DFT results

We ran HSE on an O vacancy near the interface of monoclinic-phase HfO2(001) on an amorphous SiO2 layer (m-HfO2, 2.5 Å from interface 1, 4×Hf coordination) (remark: one site in one model; shallow levels aren't counted) and found that its lowest-formation-energy charge state at the VBM of monoclinic HfO2 is 2 e and its lowest-formation-energy charge state for EF at the conduction band edge of m-HfO2 is -2 e.